Calculated properties

r²SCAN predicts that Ba2Al3O6F (P-1) has a bulk modulus B0 of 82 GPa.
r²SCAN+rVV10 gives InSiAs (Imm2) a bulk modulus B0 of 68 GPa.
r²SCAN predicts that CaCu4Ga (P-6m2) has a bulk modulus B0 of 99 GPa.
r²SCAN+rVV10 gives C10H12N2O2 (P-1) a bulk modulus B0 of 14 GPa.